First-principles data

Compound & System & Theory & Remark & Result \\
\hline
clean ruthenium (0001) surface & ordered monolayer of the sulfonic acid C8H18O3S (R-SO3H → RSO3* + ½ H2, R = octyl), molecular coverage 3.97 nm⁻², 1 per periodic cell & rev-vdW-DF2 & this kind of calculation missed its lab check; such tilts were far too large & tilt of the tails from the surface normal 45 degrees \\
single Ga-for-Al substitution 4.1 Å under the mixed Al–Co termination of CoAl(110) & - & rev-vdW-DF2 & this method missed its lab check on pure metals & substitution energy (Ga taken from gaseous GaH3 minus 3/2 H2, Al returned to solid Al) -0.85 eV \\
gas-phase oxidative addition IrCp(CO) + HI → IrHCpI(CO) & - & PBE0-D3(BJ)//ωB97X-D3(BJ) & the same calculation in ωB97M-V missed its lab check on transition metals' reaction enthalpies; strong spin-orbit coupling is left out & reaction enthalpy at 298 K -286.0 kJ/mol \\
H$_2$O(a) + O(a) → 2 OH(a) step at the rhodium (111) surface & - & harmonic transition-state theory on r2SCAN+rVV10//rev-vdW-DF2 & the same calculation in rev-vdW-DF2 missed its lab check on barriers; the slab's lower magnetic state isn't used & log10 of the backward rate constant in s⁻¹ (300 °C, per site at unit coverages) 10.8 \\